DFT results

1. Ni(iPr-dad)2 adsorbed on Al/Ni-terminated NiAl(110) precovered with 1.8 CH3CH(CH2)CH3 per nm², 1.64 nm² cell, iPr-dad: 1,4-diisopropyl-1,4-diazabutadiene: rev-vdW-DF2 (remark: this method missed its lab check on clean surfaces) adsorption energy (negative values indicate binding) -1.19 eV, change in adsorption energy relative to the clean surface (positive = weaker binding) -0.02 eV
2. TiCpCl3 adsorbed on Si-terminated C54-TiSi2(111) precovered with 8.8 Si per nm², surface cell area 1.82 nm²: optB88-vdW//rev-vdW-DF2 (remark: the same calculation in rev-vdW-DF2 missed its lab check on clean surfaces; the search may have missed a lower arrangement of the layer) adsorption energy (negative values indicate binding) -0.82 eV
3. H2O2(ad) on a Rh(111) slab preloaded with 1.9 C5H4Et groups per nm², surface cell area 1.57 nm²: r²SCAN+rVV10//rev-vdW-DF2 (remark: the same calculation in rev-vdW-DF2 missed its lab check on clean surfaces; the slab's lower magnetic state isn't used) adsorption energy (negative values indicate binding) -0.75 eV
4. I atom on ethylbenzene-precovered Ru(0001), 1.3 PhEt per nm², 1.59 nm² cell, PhEt: ethylbenzene: RPBE//rev-vdW-DF2 (remark: the same calculation in rev-vdW-DF2 missed its lab check on clean surfaces) adsorption energy (negative values indicate binding) -2.80 eV
5. Co(acac)2 adsorbed on Co/Si-terminated CoSi(100) precovered with 2.6 N(CH3)2 per nm², 1.56 nm² cell, acac: acetylacetonate: optB88-vdW//rev-vdW-DF2 (remark: the same calculation in rev-vdW-DF2 missed its lab check on clean surfaces) adsorption energy (negative values indicate binding) -1.50 eV, change in adsorption energy relative to the clean surface (positive = weaker binding) 1.53 eV
6. SiH(NMe2)3 adsorbed on GaN(0001), with OH on three in four of the top Ga atoms and H2O on the rest, adsorbed as the whole molecule, 0.95 per square nanometre: RPBE-D3//r²SCAN+rVV10 (remark: not checked against measurements; the slab has an unscreened polarization field; the surface is metastable, as it has a lower form) E_ads (negative for stable adsorption) -0.60 eV
7. MoO2Cl2/Si-terminated Mo3Si(110) with an O precoverage of 16.3 nm⁻², surface cell area 1.35 nm²: optB88-vdW//rev-vdW-DF2 (remark: the same calculation in rev-vdW-DF2 missed its lab check on clean surfaces; the surface itself rearranges; the layer rearranges into a higher form than its reference, and a lower one may exist; an adsorbed state may be short-lived; it may split as it lands; the layer has a lower arrangement that the search missed; the search may have missed a lower arrangement of the layer; may include a further rebuilding of the surface) adsorption energy (negative values indicate binding) -3.36 eV
8. HF adsorbed on the Al-terminated Ni2Al3(10-11) surface: RPBE//rev-vdW-DF2 (remark: the same calculation in rev-vdW-DF2 missed its lab check) adsorption energy (negative values indicate binding) -0.14 eV